## GdCuCd (P-62m), (10-10) surface, 6.4 Å film
HSE03 results
DOS within ~0.2 eV of E<sub>F</sub>: 0.745 states/eV per atom
near-E<sub>F</sub> spin polarization: 31.61 %
max. atomic spin moment m<sub>s</sub>: 7.441 μB

## NbMo<sub>2</sub>SSe<sub>5</sub> (Cm, no. 8)
r2SCAN+D3(BJ) results
DOS within ~0.2 eV of E<sub>F</sub>: 0.343 states/eV per atom

## PtNiCu<sub>3</sub> (Imm2, no. 44), (010) surface, 3.5-Å-thick slab
DFT-PBEsol results
DOS within ~0.2 eV of E<sub>F</sub>: 1.105 states/eV per atom
near-E<sub>F</sub> spin polarization: -44.94 %
max. atomic spin moment m<sub>s</sub>: 0.442 μB

## EuCo<sub>2</sub>P<sub>2</sub> (I4/mmm, no. 139)
HISS results
DOS within ~0.2 eV of E<sub>F</sub>: 0.297 states/eV per atom
near-E<sub>F</sub> spin polarization: 13.61 %
max. atomic spin moment m<sub>s</sub>: 6.841 μB

## CuBiO<sub>3</sub> (Pnma, no. 62), (100) surface, 6.6-Å-thick slab
vdW-DF-cx results
DOS within ~0.2 eV of E<sub>F</sub>: 0.564 states/eV per atom

## Fe4Ge, (110) film, about 9 Å thick, with Os for the outermost Fe
DFT-PBEsol results
DOS within ~0.2 eV of E<sub>F</sub>: 1.166 states/eV per atom
near-E<sub>F</sub> spin polarization: -0.76 %
max. atomic spin moment m<sub>s</sub>: 2.217 μB

## SrPtGa3 (Cmcm)
HSEsol results
DOS within ~0.2 eV of E<sub>F</sub>: 0.243 states/eV per atom

## Pd3Ag2Sn (Cmmm)
vdW-DF results
DOS within ~0.2 eV of E<sub>F</sub>: 0.261 states/eV per atom

## PtNi3Si4 (P21/m), (010) surface, 3.4 Å film
DFT-r2SCAN results
DOS within ~0.2 eV of E<sub>F</sub>: 0.427 states/eV per atom

## ScCoGe, (10-10) film, approximately 11 Å thick, indexed in the unit cell of the ordered structure
DFT-PBEsol results
DOS within ~0.2 eV of E<sub>F</sub>: 0.870 states/eV per atom

## Pt<sub>4</sub>Ni<sub>3</sub>Ga (I4/mmm, no. 139)
DFT-r2SCAN results
DOS within ~0.2 eV of E<sub>F</sub>: 0.823 states/eV per atom
near-E<sub>F</sub> spin polarization: -60.58 %
max. atomic spin moment m<sub>s</sub>: 0.971 μB

## Ag<sub>2</sub>Al (C2/c, no. 15), (100) surface, 3.5-Å-thick slab
BEEF-vdW results
DOS within ~0.2 eV of E<sub>F</sub>: 0.500 states/eV per atom

## HfAlC<sub>2</sub> (P4/mmm, no. 123), (110) surface, 11.3-Å-thick slab
r2SCAN+SOC results
DOS within ~0.2 eV of E<sub>F</sub>: 0.570 states/eV per atom

## ZrTiTe3 (P21/m)
r2SCAN+D3(BJ)-ATM results
DOS within ~0.2 eV of E<sub>F</sub>: 0.505 states/eV per atom

## Sr4Au2N (I4/mmm), (100) surface, 5.1 Å film
DFT-r2SCAN results
DOS within ~0.2 eV of E<sub>F</sub>: 0.759 states/eV per atom

## SnSi<sub>3</sub>C (Imm2, no. 44), (010) surface, 5.6-Å-thick slab
DFT-HSE06 results
DOS within ~0.2 eV of E<sub>F</sub>: 0.250 states/eV per atom

## Cu3Au-type TiIr<sub>3</sub>, (111) surface, 6.6-Å-thick slab
r2SCAN+rVV10 results
DOS within ~0.2 eV of E<sub>F</sub>: 1.062 states/eV per atom

## Ag<sub>5</sub>SnSe<sub>6</sub> (C2/m, no. 12), (010) surface, 11.6-Å-thick slab
DFT (LDA) results
DOS within ~0.2 eV of E<sub>F</sub>: 0.484 states/eV per atom

## Zr2PtGe (P21/m), (100) surface, 10.2 Å film
DFT-r2SCAN results
DOS within ~0.2 eV of E<sub>F</sub>: 0.630 states/eV per atom

## ScAlGe (I4/mmm, no. 139)
DFT (LDA) results
DOS within ~0.2 eV of E<sub>F</sub>: 0.423 states/eV per atom

## Y<sub>4</sub>CuIn (P2<sub>1</sub>/m, no. 11), (110) surface, 8.3-Å-thick slab
N12 results
DOS within ~0.2 eV of E<sub>F</sub>: 1.118 states/eV per atom

## Nb2RuAl3, (10-10) film, about 13 Å thick (on the ordered crystal's own axes), with Si for the outermost Al
DFT-r2SCAN results
DOS within ~0.2 eV of E<sub>F</sub>: 0.578 states/eV per atom

## Ti4InGa (C2/m), (100) surface, 13.5 Å film
DFT-PBEsol results
DOS within ~0.2 eV of E<sub>F</sub>: 1.402 states/eV per atom

## TiNbCN (I4<sub>1</sub>md, no. 109), (110) surface, 9.2-Å-thick slab
DFT-r2SCAN results
DOS within ~0.2 eV of E<sub>F</sub>: 0.289 states/eV per atom